First-principles data

At the r²SCAN level, the Σ37 (743)[-111] symmetric tilt grain boundary in fcc Al shows a smallest distance between two Al atoms of 2.54 Å.